Computed values

Ti3Fe5P4 (Pm)
functional: DFT-r2SCAN
C46: -2.6 GPa

Ca3Pd3Ga2 (Cmcm)
functional: DFT-r2SCAN
V_zz at the Ga nucleus: 3.19 ×10²¹ V/m²
electric field gradient asymmetry η at the gallium nucleus: 0.73
Ga quadrupolar coupling magnitude: 13.2 MHz
highest ν_NQR(Ga): 7.16 MHz

Ag2AuGa2 (C2/c)
functional: DFT-r2SCAN
density of states at the Fermi energy: 0.27 per eV per atom

MnCo3 (I4/mmm)
functional: DFT-r2SCAN
450 nm reflectance: 57 %
550 nm reflectance: 58 %
633 nm reflectance: 62 %
650 nm reflectance: 63 %

CaPdAl2 (Cmcm)
functional: DFT-r2SCAN
Ca 3d PDOS at E_F (states/eV/Ca atom): 0.33
Pd 4d PDOS at E_F (states/eV/Pd atom): 0.13
Al 3p PDOS at E_F (states/eV/Al atom): 0.42

AgCuNiF6 (P-1)
functional: r2SCAN+U
absolute difference between majority- and minority-spin VBM energies: 0.32 eV
width of the fully spin-polarized energy window above the CBM: 1.76 eV

NiAlCrO4 (P4122)
functional: r2SCAN+U
conduction-band density-of-states effective mass: 3.4 m_0
electron effective density of states (Nc) at 300 K: 1.6e+20 cm⁻³
separation between the lowest conduction band and the next one of the same spin: 0.00 eV
hole mass: 17 m_0
m_dh*: 20 m_0
effective density of states at the valence band edge at 300 K: 2.2e+21 cm⁻³

LuCo(CO3)2 (R-3)
functional: r2SCAN+U
volume: 10.7 Å³/atom

Ti2VC2 (C2/m)
functional: DFT-r2SCAN
Ti 3d PDOS at E_F (states/eV/Ti atom): 0.46
V 3d PDOS at E_F (states/eV/V atom): 0.73
C 2p PDOS at E_F (states/eV/C atom): 0.052

Y6SbS5 (C2/m)
functional: DFT-r2SCAN
C44: 71.2 GPa
C55: 72.5 GPa
C66: 50.7 GPa
C15: -29.9 GPa
C25: 29.6 GPa
C35: 0.3 GPa

RhF3 (Fd-3m)
functional: DFT-r2SCAN
C11: 85.8 GPa
C12: 31.9 GPa
C44: 34.9 GPa

K3CeBi2Se6 (C2/m)
functional: r2SCAN+rVV10
site-projected magnetic moment of Ce: 1.02 Bohr magnetons